{"formula": "γ-polytype InSe (R3m) where Zn occupies 3.12% of the In sites, dopant density 5.3 × 10²⁰ cm⁻³", "case": "bulk layered crystal, periodic array of neutral dopants, site beside 3 Se and 1 In (in its layer's lower half, along z), at the undoped r2SCAN+rVV10 lattice, site symmetry 3m, no spin-orbit coupling", "xc": "TASK on r2SCAN+rVV10 geometries", "remark": "not checked against measurements; another form is close in energy, and other methods may prefer it", "change in VBM energy due to doping, with the host atom cores as reference [eV]": 0.101, "spectral weight PKm(k) of the valence band edge state [%]": 93, "Zn share of the VB edge [%]": 2.1, "EC(doped) − EC(undoped) with the host cores aligned [eV]": 0.055, "unfolded weight at the conduction band edge Ec [%]": 98, "CBM weight on Zn [%]": 0.5}
{"formula": "As-site-doped AlAs (F-43m) with 6.8×10²⁰ Ge atoms per cm³ (3.12% of that sublattice)", "case": "periodic array of neutral dopants, at the undoped r2SCAN lattice, no spin-orbit coupling", "xc": "TASK on r2SCAN geometries", "remark": "not checked against measurements", "change in VBM energy due to doping, with the host atom cores as reference [eV]": 0.214, "spectral weight PKm(k) of the valence band edge state [%]": 78, "Ge share of the VB edge [%]": 17, "EC(doped) − EC(undoped) with the host cores aligned [eV]": 0.041, "unfolded weight at the conduction band edge Ec [%]": 100, "CBM weight on Ge [%]": 1.2}
{"formula": "P4̅m2 InAlP2 with Te at 1.4×10²¹ cm⁻³ on 6.25% of P sites", "case": "ordered alloy, periodic array of neutral dopants, at the undoped r2SCAN lattice, no spin-orbit coupling", "xc": "LAK on r2SCAN geometries", "remark": "not checked against measurements", "change in VBM energy due to doping, with the host atom cores as reference [eV]": -0.063, "spectral weight PKm(k) of the valence band edge state [%]": 99, "Te share of the VB edge [%]": 7.0, "EC(doped) − EC(undoped) with the host cores aligned [eV]": -0.127, "unfolded weight at the conduction band edge Ec [%]": 89, "CBM weight on Te [%]": 2.7}
{"formula": "Zn-substituted AlAs (F-43m, Al-site dopant fraction 6.25%, dopant concentration 1.4×10²¹ cm⁻³)", "case": "periodic array of neutral dopants, at the undoped r2SCAN lattice, no spin-orbit coupling", "xc": "TASK on r2SCAN geometries", "remark": "not checked against measurements", "change in VBM energy due to doping, with the host atom cores as reference [eV]": 0.191, "spectral weight PKm(k) of the valence band edge state [%]": 91, "Zn share of the VB edge [%]": 4.8, "EC(doped) − EC(undoped) with the host cores aligned [eV]": 0.130, "unfolded weight at the conduction band edge Ec [%]": 99, "CBM weight on Zn [%]": 2.7}
{"formula": "crystalline silicon (Fd-3m) with 2.3×10²⁰ cm⁻³ of nitrogen impurities occupying 0.463% of the lattice sites", "case": "periodic array of neutral dopants, at the undoped r2SCAN lattice, site symmetry 3m, no spin-orbit coupling", "xc": "LAK on r2SCAN geometries", "remark": "not checked against measurements; another form is close in energy, and other methods may prefer it", "change in VBM energy due to doping, with the host atom cores as reference [eV]": -0.001, "spectral weight PKm(k) of the valence band edge state [%]": 88, "N share of the VB edge [%]": 0.7, "valence band edge spin splitting (minority minus majority) [eV]": -0.014, "EC(doped) − EC(undoped) with the host cores aligned [eV]": 0.000, "unfolded weight at the conduction band edge Ec [%]": 84}
{"formula": "wurtzite CdSe (P6₃mc) containing 1.1×10²¹ cm⁻³ of Br on the Se site (6.25% substitution)", "case": "periodic array of neutral dopants, at the undoped r2SCAN+rVV10 lattice, no spin-orbit coupling", "xc": "LAK on r2SCAN geometries", "remark": "not checked against measurements", "change in VBM energy due to doping, with the host atom cores as reference [eV]": -0.052, "spectral weight PKm(k) of the valence band edge state [%]": 87, "Br share of the VB edge [%]": 0.4, "EC(doped) − EC(undoped) with the host cores aligned [eV]": -0.116, "unfolded weight at the conduction band edge Ec [%]": 99, "CBM weight on Br [%]": 2.0}
{"formula": "InSb (F-43m) with Al on 3.12% of the In sites (4.5×10²⁰ cm⁻³)", "case": "periodic array of neutral dopants, at the undoped r2SCAN+rVV10 lattice, no spin-orbit coupling", "xc": "r2SCAN", "remark": "not checked against measurements", "change in VBM energy due to doping, with the host atom cores as reference [eV]": -0.017, "spectral weight PKm(k) of the valence band edge state [%]": 99, "Al share of the VB edge [%]": 0.2, "EC(doped) − EC(undoped) with the host cores aligned [eV]": 0.007, "unfolded weight at the conduction band edge Ec [%]": 100, "CBM weight on Al [%]": 1.0}
{"formula": "Sb-site-doped GaSb (F-43m) with 2.7×10²⁰ S atoms per cm³ (1.56% of that sublattice)", "case": "periodic array of neutral dopants, at the undoped r2SCAN+rVV10 lattice, no spin-orbit coupling", "xc": "TASK on r2SCAN geometries", "remark": "not checked against measurements", "change in VBM energy due to doping, with the host atom cores as reference [eV]": -0.044, "spectral weight PKm(k) of the valence band edge state [%]": 97, "S share of the VB edge [%]": 0.4}